Calculated properties

crystal, space group, case, theory, remark, Hf 4f core-level binding energy shift from the defect-free crystal [eV]
monoclinic HfO2, P21/c, "interstitial Au, charge +3, atom: Hf with 7 O at 2.01 to 2.28 Å and 1 Au at 2.64 Å, 2.6 Å from the defect", PBEsol ΔSCF on r²SCAN geometries, "such values missed their lab check, which had only other elements; the frozen core may make Hf's shifts 10 to 20% too large", 0.69